At the r2SCAN level, Au6InSn [P4/mmm, no. 123] shows a bare Drude plasma energy of 6.56 eV, a lowest principal unscreened plasma frequency of 6.05 eV, a localized surface plasmon resonance quality factor −ε1/ε2 at 633 nm of 1.7, a fraction of incident sunlight absorbed by an opaque specimen of 22 %, a T_lum (film thickness 10 nm) of 34 % and a width of the energy range where the principal components of Re ε differ in sign of 0.00 eV.
According to r2SCAN, Na2Lu3(TeO3)4I3 [P2/c, no. 13] has an average Bader charge of Na of 0.88 e, an average Bader charge of Lu of 2.30 e, an average Bader charge of Te of 2.25 e, an average Bader charge of I of -0.65 e and an average Bader charge of O of -1.31 e.
At the r2SCAN level, Sb2O2Se [I4/mmm] shows a mn* parallel to the (001) plane of 0.17 m_e and an electron effective mass along [001] of 0.37 m_e.
According to r2SCAN, RbKMgH4 [Cmcm, no. 63] has an electric field gradient (EFG) Vzz at rubidium nuclei of -0.48 ×10²¹ V/m², an asymmetry parameter of the electric field gradient at Rb of 0.93, a magnitude of e²qQ/h at the Rb site of 1.56 MHz, a highest ν_NQR(Rb) of 0.885 MHz, an electric field gradient (EFG) Vzz at potassium nuclei of 0.26 ×10²¹ V/m² and an asymmetry parameter of the electric field gradient at K of 0.60.
At the r2SCAN level, Hf4FeGa3 [Pmm2, no. 25] shows a DOS at the Fermi level of 0.61 per eV per atom.
At the r2SCAN+U shifted to the HSE06 gap level, BiCrPaO5 [C2/c, no. 15] shows a calculated absorption onset energy minus bandgap of 0.00 eV, a direct-transition absorption onset at α = 10 × 10⁴ cm⁻¹ of 1.27 eV, an absorption coefficient at 589 nm from direct transitions of 13 per μm and a η_max of an ideal 0.5 μm thick solar cell (direct transitions only) of 28.8 %.
According to r2SCAN, Zr6CoSn2 [P-62m, no. 189] has an ε2^inter(3 eV) of 14 and an ε2^inter(5 eV) of 10.
At the r2SCAN level, YVPt2Sn2 [Pmn21, no. 31] shows an average Bader volume of Y of 15.2 Å³, an average Bader volume of V of 11.9 Å³, an average Bader volume of Pt of 27.0 Å³ and an average Bader volume of Sn of 23.3 Å³.
At the r2SCAN level, Rh3Ir2Cu [P4/mmm, no. 123] shows a number of 4d electrons per rhodium atom in filled states of 8.2, a centre of gravity of the occupied Rh 4d states with respect to the Fermi energy of -3.14 eV, a number of 5d electrons per iridium atom in filled states of 7.8, a centre of gravity of the occupied Ir 5d states with respect to the Fermi energy of -3.85 eV, a number of 3d electrons per copper atom in filled states of 9.7 and a centre of gravity of the occupied Cu 3d states with respect to the Fermi energy of -2.71 eV.
According to r2SCAN, Ti4Ni3Rh [R-3m] has an ε2^inter(0.5 eV) of 111, an ε2^inter(0.75 eV) of 63, an ε2^inter(1 eV) of 39, an ε2^inter(1.25 eV) of 25, an ε2^inter(1.5 eV) of 16 and an ε2^inter(2 eV) of 9.8.
At the r2SCAN level, ordered Mg1.5Zn0.5Au [P4/mmm, no. 123] shows a number of 5d electrons per gold atom in filled states of 9.8, a centre of gravity of the occupied Au 5d states with respect to the Fermi energy of -5.17 eV, a number of 3d electrons per zinc atom in filled states of 10 and a centre of gravity of the occupied Zn 3d states with respect to the Fermi energy of -7.72 eV.
According to r2SCAN, TaVPt2 [Cmmm, no. 65] has a ρ × λ (worst axis) of 14.7 ×10⁻¹⁶ Ω m².
According to r2SCAN+rVV10, K3CeHo2S6 [C2/m, no. 12] has a total magnetic moment without the Ho 4f contribution of 1 μB per formula unit and a magnetization excluding the Ho 4f moments of 0.037 T.
According to r2SCAN shifted to the HSE06 gap, anti-B-sesquioxide-type Mg3N2 [C2/m, no. 12] has a calculated absorption onset energy minus bandgap of 0.06 eV, a direct-transition absorption onset at α = 10 × 10⁴ cm⁻¹ of 3.70 eV, an absorption coefficient at 589 nm from direct transitions of 0.00 per μm and a η_max of an ideal 0.5 μm thick solar cell (direct transitions only) of 8.2 %.
At the r2SCAN+U level, CuCoF4 [Cmmm, no. 65] shows a magnetic moment per atom of 0.33 Bohr magnetons per atom.
At the r2SCAN+U level, CoPaF6 [R-3, no. 148] shows a minimum Co–F interatomic distance of 2.03 Å and a minimum Pa–F interatomic distance of 2.21 Å.